Compound & Symmetry & System & Method & Remark & Result \\
\hline
2H-Se2W & No. 194 & chlorine substitutional on selenium & HSE06 & - & zero-phonon line (ZPL) for hole capture at q = 0 1.23 eV; relaxation energy E_rel (hole capture, initial charge 0) 0.19 eV; mean phonon energy Eph for capture of a hole by the 0 charge state 20 meV; lower-bound Huang-Rhys factor for capture of a hole by the defect with charge 0 9.2; classical hole capture barrier (q = 0) 1.48 eV; PL band maximum ħω_max for radiative capture of a VBM hole in charge state 0 1.05 eV \\
monoclinic Au2CsF7 & No. 15 & sulfur substitutional on fluorine, 4e Wyckoff site, (x, y, z) = (0, 0.68, 0.25) & r2SCAN with HSE06 band edges & - & zero-phonon line (ZPL) for hole capture at q = -1 3.22 eV; relaxation energy E_rel (hole capture, initial charge -1) 0.49 eV; mean phonon energy Eph for capture of a hole by the -1 charge state 38 meV; lower-bound Huang-Rhys factor for capture of a hole by the defect with charge -1 13.0; classical hole capture barrier (q = -1) 3.78 eV; PL band maximum ħω_max for radiative capture of a VBM hole in charge state -1 2.73 eV \\
ZnAs2 & P21/c & (100) surface, ending in ZnAs over 2 As & r2SCAN & - & direction-averaged surface stress (tensile positive) -0.1 N/m \\
3C-CSi & - & sulfur substitutional on carbon & r2SCAN with HSE06 band edges & further charges may be stable & number of unpaired spins in charge state +2 0.00; number of unpaired spins in charge state +1 1 \\
monoclinic Ga2Ge2O8Sr & No. 14 & gallium vacancy, crystallographic site 4e at (0.43, 0.08, 0.73), synthesis conditions most favoring the defect & r2SCAN with HSE06 band edges & further charges may be stable & defect formation enthalpy with the Fermi energy at midgap 5.37 eV \\
monoclinic CdCu2GeSSe3 & No. 8 & (0 0 1) facet, half a layer of Cu termination above 2 Se, from the bulk band edges & r2SCAN & - & ionization energy 4.73 eV \\
monoclinic CaO4Zn3 & No. 8 & nitrogen substitutional on oxygen, Wyckoff position 2a (0.31, 0, 0.29) & r2SCAN with HSE06 band edges & further charges may be stable & E(3+/0) - E_VBM 0.93 eV; E_CBM - E(3+/0) 2.09 eV; acceptor ionization energy (0/-) 1.77 eV; E_CBM - E(0/-) 1.25 eV \\
Sr1.3Ca0.7CuO3 & Immm & random alloy & r2SCAN & - & average Sr–O nearest-neighbor distance 2.57 Å; average Ca–O nearest-neighbor distance 2.50 Å \\
CuAlTeS & No. 122 & random-alloy phase & r2SCAN+rVV10 & - & average Cu–Te nearest-neighbor distance 2.57 Å; average Cu–S nearest-neighbor distance 2.33 Å; average Al–Te nearest-neighbor distance 2.59 Å; average Al–S nearest-neighbor distance 2.30 Å \\
monoclinic Hf3O8Sn & No. 3 & (0 0 1) facet, 2 O termination above 2 Hf, from the bulk band edges & r2SCAN & - & ionization energy 7.52 eV \\
orthorhombic MgGeN2 & Pna21 & - & r2SCAN with HSE06 band edges & - & p-type pinning level above the valence band edge 1.12 eV; n-type doping limit below the CBM 0.68 eV \\
monoclinic B5Ca3ClH2Na2O18S2 & No. 15 & lithium substitutional on calcium, 4e Wyckoff site, (x, y, z) = (0, 0.39, 0.25) & r2SCAN with HSE06 band edges & further charges may be stable & 0–0 transition energy for electron capture starting from charge state 0 5.56 eV; lattice reorganization energy λ (e⁻ capture, initial q = 0) 1.58 eV; average phonon energy for electron capture in charge state 0 107 meV; Huang–Rhys factor S (lower bound, electron capture, q = 0) 14.7; classical CC-diagram barrier to nonradiative electron trapping by a defect of charge 0 2.51 eV; emission maximum assuming radiative electron capture by a center of charge 0 3.98 eV \\
α-Hf2O9P2 & - & (0 0 1) facet, HfO3 termination above OP & r2SCAN & - & surface energy γ 0.90 J m⁻² \\
Cu2WSe4 & I-42m & - & r2SCAN+rVV10 & - & exfoliation energy normalised by in-plane area 20.3 meV/Å^2; E_exfol/atom 88 meV per atom; ionisation energy of the monolayer 5.40 eV \\
monoclinic NiPS3 & No. 12 & (0 0 1) facet, 3 S termination above P & r2SCAN+rVV10 & - & calculated surface band gap 1.54 eV \\
monoclinic Cu2HgIn2S5 & No. 8 & lithium substitutional on mercury, in the growth environment that most promotes this defect & r2SCAN with HSE06 band edges & - & formation energy at the VBM for charge state 0 0.18 eV; formation energy at the VBM for charge state -1 0.60 eV \\